Simulation summary

1. amorphous Si3N4 with 4.3 NH2 and 4.3 NH per nm², etch step (*N)3Si(NH2) + HF(g) → (*N)3SiF + NH3(g) (HF replacing NH2), at the Si that starts bonded to N at 1.73, N at 1.73, N at 1.79 and N at 1.79 Å, whose 1.73 Å bond breaks, 1.16 nm² cell: HSE06-D3(BJ)//r2SCAN+rVV10 (remark: r2SCAN+rVV10 missed its lab check on barriers; its edge-sharing tetrahedra may be unusually reactive; one patch of a glass that a learned potential made; one site of one small amorphous model; the surface is metastable, as it has a lower form) reaction barrier measured from the adsorbed initial state 1.14 eV, relative TS energy (separated reactants = 0) 0.21 eV, backward barrier from the surface-bound products 1.70 eV
2. atomic H adsorbed on Mo(110) precovered with 1.7 C6H6 per nm², 1.75 nm² cell: rev-vdW-DF2 nearest-neighbour H_ads–Mo_surf distance 1.93 Å
3. bare (100) face of TiN, reaction [C4H9S]* + Mo(MeCp)(CO)2(NO) → [C4H9S]Mo(MeCp)(CO)(NO)* + CO (Mo(MeCp)(CO)2(NO) = dicarbonyl(methylcyclopentadienyl)(nitrosyl)molybdenum) at a full inhibitor layer of butanethiol (bound by BuSH → C4H9S* + ½ H2; 5.6 per nm²), less one molecule per cell,, 1.78 nm² of surface per supercell: r2SCAN+rVV10 (remark: not checked against measurements; an unconfirmed saddle; other bonds change too; the reference layer relaxed to a lower form) ETS − E(separated reactants) 1.74 eV, energy barrier with respect to the adsorbed state 2.33 eV
4. a-Si:H with C_H = 10 at.% (simulation cell: H12Si108), one NH3 molecule, at one cell's bottleneck, in a ring of 10 Si atoms, centred 1.32 Å from the nearest atom of the undisturbed glass, closest contact H to H 1.62 Å, at the transition state: r2SCAN+rVV10 (remark: a learned potential made the glass; for the intact gas, which may also react with the glass; a lower path may be missing) guest harm. vib. freq. (7th highest, glass fixed) 700 cm⁻¹, guest harm. vib. freq. (8th highest, glass fixed) 450 cm⁻¹, guest harm. vib. freq. (9th highest, glass fixed) 380 cm⁻¹, guest harm. vib. freq. (10th highest, glass fixed) 350 cm⁻¹, guest harm. vib. freq. (11th highest, glass fixed) 310 cm⁻¹
5. low-density amorphous InGaZnO4 (5.24 g/cm³), O atom (bonded to 3 In and 1 Ga; 3.12 Å from the defect) at an O vacancy (charge +2; the missing O was bonded to 1 In, 1 Ga and 1 Zn; nearest metals In at 2.5 Å, Zn at 2.7 Å, Ga at 2.8 Å, Zn at 3.0 Å and In at 3.1 Å): HSE06 on r2SCAN geometries (remark: such values missed their lab check; a learned potential made the glass) C_Q(¹⁷O) -4.42 MHz
6. gaseous Mo(O)Me, name: methyloxomolybdenum: ωB97M-V//ωB97X-D3(BJ) spin degeneracy of the electronic ground state 4
7. Ru(PF3)5* → Ru(PF3)4* + PF3* on Ru(0001) precovered with 3.8 N atoms/nm², slab area 1.59 × 10⁻¹⁴ cm² per cell: RPBE//rev-vdW-DF2 (remark: the barrier may be too high, as the path starts above the reactants' lowest state; further bonds break past the saddle; the reactant is unbound in this method, so this means little) activation energy (Ea) relative to the adsorbed reactant state 2.68 eV
8. O vacancy filled by one H in amorphous In-Ga-Zn oxide, In:Ga:Zn atomic ratio 5:1:6, site neighbors: 2 × In and 2 × Zn, 7-site mean, Fermi level: CBM, references: ½O2, ½H2: hybrid DFT (HSE06) (remark: a learned potential made the glass; not checked against measurements) E^f (q = +1) 2.67 eV
9. neutral K atom interacting with a neutral Lu atom in vacuum, lowest state found, φ defined by V(r) = (Z_1Z_2e²/4πε_0r)φ(r): scalar-relativistic r2SCAN (remark: not checked against measurements) screening function Φ(R = 0.3 Å) 0.121, screening function Φ(R = 0.35 Å) 0.0937, screening function Φ(R = 0.4 Å) 0.0738, screening function Φ(R = 0.45 Å) 0.0581, screening function Φ(R = 0.5 Å) 0.0460, screening function Φ(R = 0.6 Å) 0.0301
10. an O vacancy near the interface of amorphous Al2O3 on amorphous SiO2, 3.0 Å into the amorphous SiO2 from interface 2, at a site bonded to 2 Si: TASK (remark: one site in one model; a metastable level in HSE06; not converged with the cell's size; the same calculation in HSE06 missed its lab check) Et − Ev (+2/+1), a-Al2O3 1.67 eV
11. gaseous NbI2⁻, quintet, anion of: niobium diiodide: PBE0-D3(BJ)//ωB97X-D3(BJ) E(triplet) − E(quintet) 0.71 eV
12. Si0.5Ge0.5(100), with OH on each dimer's Si and H on its Ge, on alternate sides of the row, after replacing 1.6 OH per nm² by Cl, reaction OH(surface) + 1/2 Cl2(g) → Cl(surface) + 1/2 O2(g) + 1/2 H2(g), 1.23 nm² cell: rev-vdW-DF2//r2SCAN+rVV10 (remark: r2SCAN+rVV10 missed its lab check on metals; one random arrangement of the alloy) cumulative average reaction energy up to this coverage, starting from zero 1.32 eV
13. dissociation of CrOBr3 into CrBr3 and O in the gas phase: PBE0-D3(BJ)//ωB97X-D3(BJ) (remark: not checked against measurements) bond dissociation energy at 0 K 3.73 eV
14. a-In-Zn-O (cation ratio In:Zn = 1:1), In atom (bonded to 6 O at 2.11 to 2.40 Å), pristine, quenched model 1: HSE06 on r2SCAN geometries (remark: such values missed their lab check, which had only other elements; a learned potential made the glass) quadrupole coupling constant C_Q of ¹¹⁵In 186 MHz
15. a-In-Zn-O (cation ratio In:Zn = 2:1), O atom (of a hydroxyl; neighbours In at 2.16 Å (which has 6 O), In at 2.30 Å (6 O); H at 0.984 Å; 0.98 Å from the defect) at interstitial H (charge -1; as a hydroxyl; nearest metals Zn at 2.2 Å, In at 2.6 Å, Zn at 2.9 Å, In at 3.1 Å and In at 3.1 Å): LAK ΔSCF on r2SCAN geometries (remark: a learned potential made the glass; the structure isn't a minimum in HSE06; it may ionize in a larger cell; metals trap two of the electrons, and in HSE06 such forms are almost never as stable as charge +1; includes a lasting rearrangement of the glass; without the cell's charged background, about 0.2 eV higher per unit of positive charge) O 1s XPS binding energy shift vs. the mean over O atoms in the defect-free film 1.31 eV
16. reaction Ir(hfac)(CO)2* → Ir(hfac)(CO)* + CO* on Ir(211), hfac: hexafluoroacetylacetonate: harmonic transition-state theory on optB88-vdW//rev-vdW-DF2 (remark: the same calculation in rev-vdW-DF2 missed its lab check on barriers) log10(kf/s⁻¹) at 200 °C 12.8, log10(kf/s⁻¹) at 300 °C 12.8, log10(kf/s⁻¹) at 400 °C 12.8, log10 of the backward rate constant in site⁻¹ s⁻¹ at 300 °C and unit coverages 6.3, log₁₀ of the surface reaction probability per collision from the gas phase at 300 °C 0.0
17. an isolated pair of neutral Ti and Bi atoms, lowest electronic state found, relative to the separate atoms: scalar-relativistic MP2 (remark: not checked against measurements; lacks spin-orbit coupling, which matters here) interaction energy at a separation of 1.8 Å 6.975 eV, interaction energy at a separation of 2 Å 1.405 eV, interaction energy at a separation of 2.2 Å 0.470 eV, interaction energy at a separation of 2.4 Å -0.466 eV
18. α-cristobalite SiO2(101) slab terminated by 4.9 single Si–OH groups per nm² of surface, etch step (*CH2)SiF2(CH3) + H2O(g) → *CH3 + SiF2(CH3)(OH)(g) (H2O breaking the last Si-C back bond), simulation box with 1.63 nm² in-plane area: r2SCAN+rVV10 calculated thin-slab energy gap before the reaction step, taking surface states into account 6.54 eV, calculated HOMO–LUMO gap of the thin slab at the transition state, including surface states 4.86 eV, calculated Eg (thin slab with surface states, after the step, any gaseous product desorbed) 6.58 eV
19. Hf0.5Zr0.5O2/SiO2 on a (001)-oriented silicon substrate, Hf atom (bonded to 6 O at 1.95 to 2.48 Å; 0.8 Å into the amorphous SiO2 from the SiO2/Hf0.5Zr0.5O2 interface nearest the channel's lower face) in a stack: HSE06 ΔSCF (remark: atoms' shifts narrowly missed their lab check; one small model of the interface; a final state kept from drawing electrons into an empty level; the frozen core made Hf's shifts 21% too large in test molecules; includes this model's interface dipole) ΔBE(Hf 4f) vs. the amorphous Hf0.5Zr0.5O2 interior mean 0.59 eV
20. gaseous CoCl(CO), name: carbonylchlorocobalt: r2SCAN-D4//ωB97X-D3(BJ) (remark: not checked against measurements; the double hybrid and the other functionals disagree) electron affinity at the fixed neutral geometry 1.68 eV
21. OH⁻-induced Si–N bond breaking in water at the Si(NH2)-NH vertex of a Si4(NH)6 cage that represents silicon nitride and carries H at its remaining vertices, 3 added explicit waters, c(etchant) = 1 mol/L, along the associative path: PBE0-D3(BJ)/SMD//B3LYP-D4 (remark: this method missed its lab check; ωB97M-V's Si-N barriers are far below those from measured etch rates) overall free-energy barrier ΔG‡ (25 °C, largest climb from the reactants or any earlier minimum) 54.5 kJ mol⁻¹, log10 k (Eyring, per bond, k in s⁻¹, 25 °C, 1 M etchant) 3.3
22. gaseous BMe2Cl, name: chlorodimethylborane: B2GP-PLYP-D3(BJ)//ωB97X-D3(BJ) (remark: not checked against measurements; the ion is at best metastable) EA_ad -0.45 eV, anion VDE 0.37 eV
23. Zr-doped Sr3Ti2O7 (Ruddlesden-Popper phase, 1 Ti replaced per 2 formula units), stress-free, space group C2, the ideal Ruddlesden-Popper cell's axes a ≤ b: DFT (PBEsol) (remark: not checked against measurements; the cell is polar, so this may be a frozen ferroelectric's response; its symmetry isn't settled; includes local shifts around the defects) ionic polarisation using formal charges 1.7 μC cm⁻²
24. clean Cu(111) surface, reaction EtOH → OEt* + H* (by O-H scission; EtOH = ethanol), 0.88 nm² of surface per supercell: RPBE//r2SCAN+rVV10 (remark: not checked against measurements) reaction energy with the products still adsorbed and the surface annealed, referenced to the separated reactants 0.53 eV